- O7P2Sr2(0 1 1) [Pnma], Sr termination above O, from the bulk band edges: r²SCAN E_vac − E_VBM 5.39 eV